Ga3PAs2 (Imm2, No. 44) was studied in PET-MAD-S 1.6 (machine-learned potential), where its G_Hill equals 42.86 GPa, its VRH Young's modulus equals 106.0 GPa, its νH equals 0.236, its empirical-model Hv equals 6.472 GPa, its vL (polycrystal) equals 5.021 km/s and its transverse acoustic velocity vT in polycrystalline form equals 2.951 km/s. CrNbC2 (P4/mmm) was studied in PET-OMat-S (machine-learned potential), where its lowest zone-centre optic mode frequency (negative when imaginary) equals -39.72 cm⁻¹. Within PET-OMAD-S (machine-learned potential), TaN (P-6m2) (on the lattice of WN) is found to have a C44 of 220.8 GPa. GaLiCs2H4F2 (C2/m, No. 12) (+1% uniaxial strain along [001]) was studied in HSE06@PBE, where its computed direct band gap equals 3.592 eV. Within DFT (r2SCAN), dyscrasite (Ag3Sb) (Pmm2, No. 25) (+4.5% shear strain between [001] and [010]) is found to have an average nearest-neighbour interatomic distance of 2.876 angstrom, a minimum first-shell coordination distance d_min of Ag of 2.858 angstrom and a first-shell Ag bond distance (max.) of 3.242 angstrom. A 2D form of FeNiPBr (+1.6% uniaxial strain in its plane, at right angles to a shortest lattice vector, other dimensions held) was studied in DFT (PBEsol) (remark: doubtful), where its work function Φ equals 4.8 eV. BeBrCl (Pbam, No. 55) (-3% uniaxial strain along [001]) was studied in PBE+D3(BJ), where its static relative permittivity equals 4. Within SevenNet-l3i5 (machine-learned potential), GaInN2 (P3m1, No. 156) (+2% biaxial strain in the (0001) plane, other dimensions held) is found to have a strain energy per atom of 11.04 meV/atom and an average of the two in-plane principal stresses (tension taken as positive) of 6.098 GPa. Within DFT (PBEsol), Mo3KS3 (P63/m, No. 176) (-1.5% biaxial strain in the (0001) plane, other dimensions held) is found to have a computed energy gap of 0.0 eV. Within r2SCAN+rVV10, Sn (P63/mmc) is found to have a density of states within about 0.2 eV of the Fermi energy of 0.025 states/eV per atom. Si6CGe5 (P3m1, No. 156) was studied in GFN1-xTB (tight binding), where its density of states within about 0.4 eV of the Fermi energy equals 0.095 states/eV per atom. Within HSEsol, AlNaHg2As2 (Ibam, No. 72) is found to have a computed energy gap of 0.0 eV.